Simulation summary

Task: estimate the PBEsol result for Cd_Zn^{×} (site 1 of 2) in monoclinic ordered Mg0.2Cd0.4Zn0.4S in No. 8 (30 atoms/cell).
Answer: mean radial shift ⟨Δr⟩ of the defect's first neighbours (negative if inward) 0.153 Å and largest displacement of a host atom 0.174 Å

Task: estimate the LDA result for the (001) surface of Pd in Fm-3m (9.8 Å film).
Answer: density of states within about 0.2 eV of the Fermi energy 2.151 states/eV per atom

Q: What does rVV10 give for a sheet of 2H-WTe2 in P63/mmc (1 layer)?
A: The ionization potential is 4.82 eV.

Q: What does PBEsol give for tetragonal KBiF6 in No. 132?
A: The a-axis length is 5.406 Å and the lattice parameter c is 9.768 Å.